Simulation summary

According to PBEsol, Al₂BInP₃Sb in Pmm2 has an energy of mixing from InBAl2Sb4 and InBAl2P4 in the Pmm2 structure of -10.33 meV/atom.